Simulation summary

formula  symmetry  method  remark  B/G  longitudinal sound velocity [km/s]  shear wave velocity [km/s]  mean acoustic wave velocity [km/s]  θ$_D$ [K]  minimum lattice thermal conductivity [W m⁻¹ K⁻¹]
KIr$_4$O$_8$  I4/m  r²SCAN  metallic, and in good metals electrons carry most of the heat  3.99  4.51  1.95  2.21  285  0.88